Computed values

CdZn4Se4S (No. 82) / r2SCAN+rVV10 / density 5.26 g/cm³ / energy above competing phases 12 meV/atom / cohesive energy 3.02 eV/atom
Ta2WSn (P42/mmc), (001) surface / r²SCAN / surface energy 2.50 J/m²
Hf2TiN (001) (No. 71) / r2SCAN+rVV10 / work function 3.57 eV
CoCu (No. 166) / r²SCAN / largest atomic moment 1.94 μB / magnetisation 0.93 T / size of the spin polarisation at Fermi level 46 % / lead of parallel spins over the best other order 42 meV per magnetic atom
Lu3Si4 (Cmcm) / r2SCAN+rVV10 / bulk modulus 90 GPa
Zr5O2 (100) (No. 15) / r²SCAN / work function 3.32 eV
ordered In0.5Al0.5P (No. 115), nickel interstitial / the study of a defect (r2SCAN, against HSE06's band edges) / defect's formation energy in mid-gap, under the growth that favours it 1.53 eV / interstitial's formation energy in mid-gap, from its element 1.06 eV
Cd15IrO8Te8 (No. 1) / r²SCAN / density 6.84 g/cm³ / energy above competing phases 204 meV/atom / cohesive energy 2.69 eV/atom